Formula & Space group & Method & Result \\
\hline
MnMgF$_{6}$ & P-31c, no. 163 & r2SCAN+U & cell volume per atom 11.3 Å³ per atom \\
Mg$_{4}$ScCa$_{3}$ & P4/mmm, no. 123 & r2SCAN & interband imaginary permittivity ε″ at 3 eV 7.2; interband imaginary permittivity ε″ at 5 eV 3.0 \\